| compound | space group | theory | bulk elastic modulus [GPa] |
|---|---|---|---|
| cubic VNi₇Si₁₆ | Fm3̄m | r2SCAN | 154 |
| orthorhombic ZrTa₂C | Cmmm | r²SCAN+rVV10 | 192 |
| rhombohedral K₄MgCl₆ | R3̄c | r²SCAN+rVV10 | 22 |
| tetragonal Ag₂ZnSnS₄ (silver zinc tin sulfide) | I4̄2m | r2SCAN | 62 |
| rhombohedral NaZr₄Se₈ | R3̄m | r2SCAN | 25 |
| monoclinic Zr₁₅WSi₁₆ | Cm | r2SCAN | 153 |
| monoclinic Sr₂MgAl₃ | Cm | r2SCAN | 40 |
| monoclinic MgNi₇B₁₆O₃₂ | C2 | r²SCAN+U | 206 |
| HgCd2S3 | Cc | r²SCAN+rVV10 | 63 |
| BaIn2Sb4 | Pnma | r²SCAN+rVV10 | 38 |
| tetragonal Mg₄Cu | I4/m | r2SCAN | 48 |
| orthorhombic Ca₂Au₃ | Immm | r2SCAN | 69 |